Simulation summary

| Formula | Symmetry | Theory | Result |
|---|---|---|---|
| triclinic NaDyP2S6 | P-1 | DFT-r2SCAN | E_f -1.09 eV/atom |
| tetragonal CeCoSiN | P4/nmm | DFT-r2SCAN | closest Si–N contact distance 1.79 Å; closest Co–Si contact distance 2.22 Å; closest Ce–N contact distance 2.38 Å |